Calculated properties

According to HSE06 hybrid DFT, CuPO3 (I-4) has a total magnetic moment per atom of 0.00 Bohr magnetons per atom.

According to r²SCAN+U, garnet-type Na3Fe3Te2O12 (remark: the magnetic order is undecided) has a total magnetic moment per atom of 0.00 Bohr magnetons per atom.

According to r2SCAN meta-GGA, TaSbO5 (Cc) has a total magnetic moment per atom of 0.00 Bohr magnetons per atom.

According to r2SCAN meta-GGA, CsPt5SnTe2 (Cmcm) has a total magnetic moment per atom of 0.00 Bohr magnetons per atom.

At the r2SCAN meta-GGA level, Zr7Sn16TcO47F (Cm) (remark: the magnetic order is undecided) shows a total magnetic moment per atom of 0.06 Bohr magnetons per atom.

At the r2SCAN meta-GGA level, BaSc8As4Se6 (P2/m) shows a total magnetic moment per atom of 0.00 Bohr magnetons per atom.

At the r²SCANh level, Mg23Cd7AuGaO32 (Cm) shows a total magnetic moment per atom of 0.00 Bohr magnetons per atom.

According to r2SCAN meta-GGA, GeO(SO4) (C2/c) has a total magnetic moment per atom of 0.00 Bohr magnetons per atom.